Computed values

1. orthorhombic SiPN₃ in Pmn2₁, element: P: r2SCAN-L mean shielding of ³¹P 331 ppm, spread of ³¹P's shielding between its sites 0 ppm